Simulation summary

We ran r2SCAN+rVV10 on an m-Hf0.5Zr0.5O2 (-111) slab in vacuum (P21/c, 6 cation layers) (alternating Hf/Zr cation planes, unpassivated, 1 Zn_Hf + 1 V_O per 44 Å² surface cell, dopants in the top cation layer) (remark: not checked against measurements) and found that its mean effective coordination number (ECoN) of Zn is 3.5, its mean Zn bond distance is 1.987 Å, its mean QTAIM charge of Zn is 1.33 e, its closest Zn-to-O-vacancy distance is 2.40 Å and its mean Δ(bond vector) far from dopants is 0.01 Å.
When an m-ZrO2 (-111) slab in vacuum (P21/c, 6 cation layers) (clean surfaces, 1 Zn substituting for Zr and 1 O vacancy per 44 Å² cell, dopants in the surface cation layer) is calculated with r2SCAN+rVV10 (remark: not checked against measurements), the mean effective coordination number (ECoN) of Zn is 3.5, the mean Zn bond distance is 1.990 Å, the mean QTAIM charge of Zn is 1.33 e, the closest Zn-to-O-vacancy distance is 2.44 Å and the mean Δ(bond vector) far from dopants is 0.02 Å.
We ran r2SCAN+rVV10 on a freestanding rutile-type TiO2 (P42/mnm) nanosheet with (110) faces and a thickness of 6 cation layers ((2×1) surface supercell, unpassivated, 1 Zn_Ti + 1 V_O per 38 Å², dopants in the top cation layer) (remark: not checked against measurements) and found that its mean effective coordination number (ECoN) of Zn is 5.0, its mean Zn bond distance is 2.091 Å, its mean QTAIM charge of Zn is 1.37 e, its closest Zn-to-O-vacancy distance is 4.57 Å and its mean Δ(bond vector) far from dopants is 0.03 Å.
We ran r2SCAN+rVV10 on a freestanding rutile-type SnO2 (P42/mnm) nanosheet with (110) faces and a thickness of 6 cation layers (2×1 surface cell, unpassivated surfaces, 1 Zn_Sn and 1 V_O per 43 Å² supercell, dopants in the central layers of the slab) (remark: not checked against measurements) and found that its mean effective coordination number (ECoN) of Zn is 5.0, its mean Zn bond distance is 2.013 Å, its mean QTAIM charge of Zn is 1.37 e, its closest Zn-to-O-vacancy distance is 2.22 Å and its mean Δ(bond vector) far from dopants is 0.04 Å.